First-principles data

formula & symmetry & system & functional & calculated largest energy gap near the Fermi level [eV] & calculated energy separation between the highest filled and lowest empty states [eV] \\
\hline
Al1 Ga1 N2 & P3m1 & neutral N monovacancy (next to 3 Al and 1 Ga), supercell of 36 atoms & GGA-PBEsol & 2.783 & 0.000 \\